Q: What does transition-state theory on r2SCAN+rVV10 give for tricarbonyl(1,3-cyclohexadiene)ruthenium adsorbed on a full inhibitor layer of pyridine (bound by pyridine → C5H4N* + ½ H2; 4.7 per nm²) on pristine Cu(111) (1.48 nm² surface unit cell, gas-phase pressure of 10 Pa) (remark: not checked against measurements; with estimated vibrations)?
A: The log10 of the equilibrium fractional coverage by the intact molecule, ignoring reactions (250 °C) is -10.7.

Q: What does transition-state theory on optB88-vdW//r2SCAN+rVV10 give for WF6 adsorbed on a full inhibitor layer of butanethiol (bound by BuSH → C4H9S* + ½ H2; 6.1 per nm²) on pristine W(110) (1.48 nm² surface unit cell, gas-phase pressure of 10 Pa) (remark: not checked against measurements; the adsorbed precursor is ionized, so this holds only at about one per cell; with estimated vibrations)?
A: The log10 of the equilibrium fractional coverage by the intact molecule, ignoring reactions (400 °C) is -5.5.

Q: What does transition-state theory on r2SCAN+rVV10 give for MoCl5 adsorbed on Si(100)-2×1 fully covered by H–Si–Si–OH dimers with the same orientation along the row (1.18 nm² surface unit cell, gas-phase pressure of 10 Pa) (remark: not checked against measurements; a lower, reacted state exists; includes a surface proton's move)?
A: The log10 of the equilibrium fractional coverage by the intact molecule, ignoring reactions (250 °C) is -0.1.

Task: estimate the transition-state theory on rev-vdW-DF2//r2SCAN+rVV10 result for H2O adsorbed on a full inhibitor layer of 1,3-dimethylimidazol-2-ylidene (bound by IMe → C5H7N2* + ½ H2; 3.8 per nm²) on pristine Ru(0001) (1.57 nm² surface unit cell, gas-phase pressure of 10 Pa) (remark: r2SCAN+rVV10 missed its lab check on layers' densities and losses; may be too slow, as its settled product isn't used).
Answer: log10 of the equilibrium fractional coverage by the intact molecule, ignoring reactions (250 °C) -7.2